[B3LYP+SOC] BiCa4Te2Br in I4/mmm: calculated largest gap near E_F = 2.118 eV, calculated HOMO-LUMO gap = 2.118 eV
[r²SCAN+D3(BJ)-ATM] Pt5S5Se4Te in P3m1, neutral O interstitial, 45-atom cell: density of states within about 0.4 eV of the Fermi energy = 0.201 states/eV per atom